We ran revPBE on the (112̄0) surface plane of ordered PbS₀.₅Se₀.₅ (#166) (8.5-Å-thick slab) (remark: doubtful: it includes the strain energy of another functional's geometry) and found that its surface energy per unit area is 0.12 J m-2.
When the (110) surface plane of ordered Sc₀.₅In₀.₅N (#123) (9.1-Å-thick slab) is calculated with PET-OMAD-S (machine-learned potential), the surface energy per unit area is 1.04 J m-2.
When the (010) surface plane of Al₃PAsSb (#8) (8.2-Å-thick slab) is calculated with r²SCAN (remark: doubtful: it includes the strain energy of another functional's geometry), the surface energy per unit area is 0.78 J m-2.
We ran PET-OMat-S (machine-learned potential) on the (100) surface plane of MnP-type platinum silicide (11.2-Å-thick slab) and found that its surface energy per unit area is 1.31 J m-2.
When the (010) surface plane of tantalum niobium nitride Ta₂NbN₃ (#44) (13.5-Å-thick slab) is calculated with PBEsol, the surface energy per unit area is 3.43 J m-2.
We ran PBEsol on the (100) surface plane of sodium arsenide NaAs (#19) (8.9-Å-thick slab) and found that its surface energy per unit area is 0.53 J m-2.
We ran SevenNet-0 (machine-learned potential) on the (001) surface plane of CrB-type nickel monoboride (8.9-Å-thick slab) and found that its surface energy per unit area is 1.88 J m-2.
When the (001) surface of WMo6 (C2/m) (10.4 Å film) is calculated with EAM (force field), the surface energy per unit area is 2.59 J m-2.
We ran PBE+D3 on the (112̄0) surface plane of AgAuCuSn intermetallic (#156) (6.3-Å-thick slab) (remark: doubtful: it includes the strain energy of another functional's geometry) and found that its surface energy per unit area is 1.12 J m-2.
We ran PET-OMat-S (machine-learned potential) on the (010) surface plane of Ga₃P₂As (#44) (5.9-Å-thick slab) and found that its surface energy per unit area is 0.76 J m-2.
When the (010) surface plane of NbW₃ intermetallic (#65) (6.7-Å-thick slab) is calculated with PET-OMat-S (machine-learned potential), the surface energy per unit area is 2.99 J m-2.
When the (110) surface plane of palladium nickel silicide PdNiSi₂ (#25) (4.6-Å-thick slab) is calculated with PBEsol, the surface energy per unit area is 1.06 J m-2.
We ran PBE on the (010) surface plane of brannerite-type cadmium metavanadate (7.1-Å-thick slab) (remark: doubtful: it includes the strain energy of another functional's geometry) and found that its surface energy per unit area is 0.52 J m-2.
We ran PBEsol on the (001) surface plane of ordered Hf₀.₇₅Ti₀.₂₅O₂ (#71) (10.0-Å-thick slab) and found that its surface energy per unit area is 1.15 J m-2.
When the (110) surface plane of Si₂CGe (#122) (3.5-Å-thick slab) is calculated with PBEsol, the surface energy per unit area is 1.08 J m-2.
We ran LDA on the (100) surface plane of NiCu₆ intermetallic (#12) (8.3-Å-thick slab) (remark: doubtful: it includes the strain energy of another functional's geometry) and found that its surface energy per unit area is 2.03 J m-2.
We ran WC on the (0001) surface plane of gold copper oxide AuCu₃O₂ (#166) (11.6-Å-thick slab) (remark: doubtful: it includes the strain energy of another functional's geometry) and found that its surface energy per unit area is 0.68 J m-2.
When the (112̄0) surface plane of ferroelectric lithium tantalate (#161) (10.4-Å-thick slab) is calculated with MACE-MPA-0 (machine-learned potential), the surface energy per unit area is 1.15 J m-2.
When the (001) surface of La2SO6 (C2/c) (12.1 Å film) is calculated with LDA (remark: doubtful: it includes the strain energy of another functional's geometry), the surface energy per unit area is 0.97 J m-2.
When the (100) surface plane of Ga₃As₂Bi (#119) (6.3-Å-thick slab) is calculated with LDA (remark: doubtful: it includes the strain energy of another functional's geometry), the surface energy per unit area is 0.66 J m-2.
We ran MACE-MPA-0 (machine-learned potential) on the (001) surface plane of wolframite-type scandium niobate (#13) (5.1-Å-thick slab) and found that its surface energy per unit area is 1.00 J m-2.
We ran PBEsol on the (100) surface plane of Ag₃Al intermetallic (#139) (4.0-Å-thick slab) and found that its surface energy per unit area is 1.15 J m-2.
When the (101̄0) surface plane of zirconium tantalum carbide Zr₂TaC₃ (#164) (8.4-Å-thick slab) is calculated with r²SCAN, the surface energy per unit area is 3.48 J m-2.
We ran PBEsol on the (010) surface plane of hafnium tantalum niobium carbide HfTaNbC₃ (#44) (4.5-Å-thick slab) and found that its surface energy per unit area is 2.02 J m-2.